Calculated properties

alpha-Al2O3 (R-3c), C on Al's site next to Ca on Al's site, charge -2, C1 symmetry, local vibrational mode: the highest of 2, mainly a stretch of O-C by PBEsol at r2SCAN's lattice (remark: its lab check passed, but had no case like this) -> harm. freq. 1255 cm^-1
H-saturated Si(100)-2×1 (two H per dimer, one on each Si), band of the rock of CH3 bonded to C (mixed with the C-C stretch of CH2 bonded to C and Si; C-C stretch of CH3 bonded to C; the 2nd highest in wavenumber of 3 such; one mode per cell) at the reacting site after the step Si-H* + Si(nPr)Cl3 → Si-Si(nPr)Cl2* + HCl, 1.2 nm² surface cell by DFT-PBEsol (remark: the product may have lower forms) -> harm. freq. 889 cm^-1
hydroxylated α-cristobalite SiO2(101) (single silanols, 4.9 OH/nm²), band of the bend of OH bonded to Si (mixed with the skeletal bend at CH bonded to two C and Hf; Si-O stretch of OH bonded to Si; the lower in wavenumber of 2 such; one mode per cell) at the reacting site after the step O-H* + Hf(MeCp)2Me(OMe) → O-Hf(MeCp)2(OMe)* + CH4, 1.6 nm² surface cell by r2SCAN+rVV10 (remark: such values missed their lab check in r2SCAN+rVV10; the product may have lower forms) -> harm. freq. 874 cm^-1
AlN(10-10) with all Al on-top sites singly occupied by NH2 and all N on-top sites by H, band of the rock of NH2 bonded to Al (mixed with the wag of NH2 bonded to Al; the lower in wavenumber of 2 such; 4 modes per cell) at the reacting site after the step N-H* + HfCl4 → N-HfCl3* + HCl, 0.9 nm² surface cell by DFT-PBEsol (remark: the product may have lower forms; less sure, as it couples to atoms that were held) -> intensity-weighted average harmonic wavenumber 674 cm^-1
H-passivated diamond(111) with a single H on each top-layer C, band of the C-H stretch of CH bonded to three C (mixed with the motion of the slab's own bonds; 16 modes per cell), 0.9 nm² surface cell by r2SCAN+rVV10 -> intensity-weighted average harmonic wavenumber 2949 cm^-1, anharmonic frequency (Morse estimate) 2813 cm^-1, harmonic wavenumber after deuteration (H → D) 2168 cm^-1
gaseous NHBr, name: bromohydridonitrogen by ωB97X-D3(BJ) -> mode 1 harmonic frequency (3 modes sorted low to high) 689 cm^-1, mode 2 harmonic frequency (3 modes sorted low to high) 1226 cm^-1, mode 3 harmonic frequency (3 modes sorted low to high) 3419 cm^-1
gaseous RuO2F⁺, triplet, cation of: fluorodioxoruthenium by ωB97X-D3(BJ) (remark: a ground state's spin is unsure) -> mode 1 harmonic frequency (6 modes sorted low to high) 69 cm^-1, mode 2 harmonic frequency (6 modes sorted low to high) 168 cm^-1, mode 3 harmonic frequency (6 modes sorted low to high) 308 cm^-1, mode 4 harmonic frequency (6 modes sorted low to high) 759 cm^-1, mode 5 harmonic frequency (6 modes sorted low to high) 877 cm^-1, mode 6 harmonic frequency (6 modes sorted low to high) 1086 cm^-1
(0001) surface of β-Si3N4 bearing 6.0 NH2 and 6.0 NH per square nanometer, band of the umbrella of CH3 bonded to C (mixed with the wag of CH2 bonded to C and N; 4 modes per cell) at the reacting site after the step N-H* + Hf(NEtMe)4 → N-Hf(NEtMe)3* + HNEtMe, 1.5 nm² surface cell by DFT-PBEsol (remark: such values missed their lab check in r2SCAN+rVV10; the product may have lower forms) -> intensity-weighted average harmonic wavenumber 1318 cm^-1
gaseous SrI2⁺, doublet, rearranged, cation of: strontium diiodide by ωB97X-D3(BJ) -> mode 1 harmonic frequency (3 modes sorted low to high) 114 cm^-1, mode 2 harmonic frequency (3 modes sorted low to high) 151 cm^-1, mode 3 harmonic frequency (3 modes sorted low to high) 212 cm^-1
wurtzite OZn, complex of N replacing O and the H interstitial, charge 0, Cs symmetry, local vibrational mode: the 2nd highest of 3, a bend or wag of H across its bond to N by PBEsol at r2SCAN's lattice -> harm. freq. 801 cm^-1
Ge(100)-(2×1) surface made up of H–Ge–Ge–OH dimers with all OH groups on one side of the row, band of the bend of OH bonded to Ge (4 modes per cell) at the reacting site before the step O-H* + HfCl4 → O-HfCl3* + HCl, 1.3 nm² surface cell by rev-vdW-DF2 -> intensity-weighted average harmonic wavenumber 916 cm^-1
gaseous PHCl2, name: dichlorophosphine by ωB97X-D3(BJ) -> mode 1 harmonic frequency (6 modes sorted low to high) 204 cm^-1, mode 2 harmonic frequency (6 modes sorted low to high) 533 cm^-1, mode 3 harmonic frequency (6 modes sorted low to high) 534 cm^-1, mode 4 harmonic frequency (6 modes sorted low to high) 876 cm^-1, mode 5 harmonic frequency (6 modes sorted low to high) 924 cm^-1, mode 6 harmonic frequency (6 modes sorted low to high) 2438 cm^-1
hydroxylated monoclinic HfO2(001) (bridging OH density 7.6 nm⁻²), band of the Si-O stretch of O bonded to two Hf and Si (mixed with the skeletal bend at Si bonded to three C and O; one mode per cell) at the reacting site after the step O-H* + SiMe3(NMe2) → O-SiMe3* + HNMe2, 1.1 nm² surface cell by rev-vdW-DF2 (remark: such values missed their lab check in r2SCAN+rVV10; the product may have lower forms) -> harm. freq. 859 cm^-1
hafnon (HfO4Si), H interstitial, charge +1, C1 symmetry, local vibrational mode: the 3rd highest of 4, a bend or wag of H across its bond to O, in a phonon gap by RPBE at r2SCAN's lattice (remark: its lab check passed, but had no case like this) -> harm. freq. 834 cm^-1
gaseous SnFBr2, name: dibromofluorotin by ωB97X-D3(BJ) -> mode 1 harmonic frequency (6 modes sorted low to high) 65 cm^-1, mode 2 harmonic frequency (6 modes sorted low to high) 126 cm^-1, mode 3 harmonic frequency (6 modes sorted low to high) 128 cm^-1, mode 4 harmonic frequency (6 modes sorted low to high) 252 cm^-1, mode 5 harmonic frequency (6 modes sorted low to high) 285 cm^-1, mode 6 harmonic frequency (6 modes sorted low to high) 617 cm^-1
gaseous WI2⁻, sextet, anion of: tungsten diiodide by ωB97X-D3(BJ) -> mode 1 harmonic frequency (4 modes sorted low to high) 33 cm^-1, mode 2 harmonic frequency (4 modes sorted low to high) 33 cm^-1, mode 3 harmonic frequency (4 modes sorted low to high) 145 cm^-1, mode 4 harmonic frequency (4 modes sorted low to high) 202 cm^-1
clean (0001) surface of ruthenium, band of the wag of NH2 bonded to two Ru (one mode per cell) at the reacting site after the step NH3 → NH2* + H* (NH3 dissociates at a bond to H), 1.0 nm² surface cell by rev-vdW-DF2 (remark: such values missed their lab check in r2SCAN+rVV10; the product may have lower forms) -> harm. freq. 715 cm^-1
gaseous LaF3⁺, doublet, cation of: lanthanum trifluoride by ωB97X-D3(BJ) -> mode 1 harmonic frequency (6 modes sorted low to high) 80 cm^-1, mode 2 harmonic frequency (6 modes sorted low to high) 101 cm^-1, mode 3 harmonic frequency (6 modes sorted low to high) 256 cm^-1, mode 4 harmonic frequency (6 modes sorted low to high) 361 cm^-1, mode 5 harmonic frequency (6 modes sorted low to high) 504 cm^-1, mode 6 harmonic frequency (6 modes sorted low to high) 613 cm^-1
wurtzite GaN (P63mc), interstitial H next to interstitial N, charge 0, C1 symmetry, local vibrational mode: the 2nd highest of 8, a bend or wag of H across its bond to N by RPBE at r2SCAN's lattice -> harm. freq. 1429 cm^-1
gaseous RhCl2⁻, triplet, anion of: rhodium dichloride by ωB97X-D3(BJ) -> mode 1 harmonic frequency (4 modes sorted low to high) 76 cm^-1, mode 2 harmonic frequency (4 modes sorted low to high) 77 cm^-1, mode 3 harmonic frequency (4 modes sorted low to high) 272 cm^-1, mode 4 harmonic frequency (4 modes sorted low to high) 339 cm^-1
gaseous PO(OH), name: hydroxooxophosphorus by ωB97X-D3(BJ) -> mode 1 harmonic frequency (6 modes sorted low to high) 405 cm^-1, mode 2 harmonic frequency (6 modes sorted low to high) 572 cm^-1, mode 3 harmonic frequency (6 modes sorted low to high) 886 cm^-1, mode 4 harmonic frequency (6 modes sorted low to high) 955 cm^-1, mode 5 harmonic frequency (6 modes sorted low to high) 1315 cm^-1, mode 6 harmonic frequency (6 modes sorted low to high) 3783 cm^-1
bixbyite In2O3, O self-interstitial, charge +2, C1 symmetry, local vibrational mode: the 2nd highest of 2, an asymmetric O-O-O stretch by RPBE at r2SCAN's lattice (remark: its lab check passed, but had no case like this) -> harm. freq. 710 cm^-1
InGaZnO4 (P2/m), Li on Zn's site next to Si on Ga's site, Ga and Zn ordered in rows, charge 0, C1 symmetry, local vibrational mode: the highest of 4 by HSE06 at r2SCAN's lattice (remark: its lab check passed, but had no case like this) -> harm. freq. 911 cm^-1
gaseous ZnH(OH)⁺, doublet, cation of: hydrido(hydroxo)zinc by ωB97X-D3(BJ) -> mode 1 harmonic frequency (6 modes sorted low to high) 319 cm^-1, mode 2 harmonic frequency (6 modes sorted low to high) 340 cm^-1, mode 3 harmonic frequency (6 modes sorted low to high) 376 cm^-1, mode 4 harmonic frequency (6 modes sorted low to high) 553 cm^-1, mode 5 harmonic frequency (6 modes sorted low to high) 2072 cm^-1, mode 6 harmonic frequency (6 modes sorted low to high) 3618 cm^-1
4H-CSi, complex of the C self-interstitial and the O interstitial, 4H polytype, charge +1, Cs symmetry, local vibrational mode: the 2nd highest of 4, shared by the defect's C and O by HSE06 at r2SCAN's lattice -> harm. freq. 1122 cm^-1
gaseous InF2I⁻, doublet, anion of: difluoroiodoindium by ωB97X-D3(BJ) -> mode 1 harmonic frequency (6 modes sorted low to high) 82 cm^-1, mode 2 harmonic frequency (6 modes sorted low to high) 103 cm^-1, mode 3 harmonic frequency (6 modes sorted low to high) 149 cm^-1, mode 4 harmonic frequency (6 modes sorted low to high) 178 cm^-1, mode 5 harmonic frequency (6 modes sorted low to high) 488 cm^-1, mode 6 harmonic frequency (6 modes sorted low to high) 493 cm^-1
gaseous As(OH), name: hydroxoarsenic by ωB97X-D3(BJ) -> mode 1 harmonic frequency (3 modes sorted low to high) 711 cm^-1, mode 2 harmonic frequency (3 modes sorted low to high) 885 cm^-1, mode 3 harmonic frequency (3 modes sorted low to high) 3863 cm^-1
monoclinic ZrO2 (P21/c), Nb on Zr's site next to Si on Zr's site, charge -1, C1 symmetry, local vibrational mode: the highest of 2, mainly a stretch of O-Si by PBEsol at r2SCAN's lattice (remark: its lab check passed, but had no case like this) -> harm. freq. 897 cm^-1